Task: estimate the RPBE ΔSCF on r²SCAN+rVV10 geometries result for a surface Ru atom (bonded to 9 Ru, and to O of the adsorbate; level with the adsorbate-free surface's top heavy atom; one of 3 alike) beside intact adsorbed Ru(acac)3 on clean Ru(0001) surface (adsorbed at an areal density of 0.63/nm²) (remark: its lab check passed, but had no case like this; partly dissociated, with a bond stretched by over 18%).
Answer: Ru 3d5/2 binding energy (referenced to the Fermi level, calibrated to one measured line) 279.90 eV and E_B(Ru 3d5/2) − E_B(substrate Ru 3d5/2) -0.09 eV